Within vdW-DF-cx, I2PRe2S4 (P-1, no. 2) is found to have a formation energy of -0.40 eV per atom.
AlCo3O6 (R-3, no. 148) was studied in DFT (r2SCAN), where its formation energy equals -1.80 eV per atom.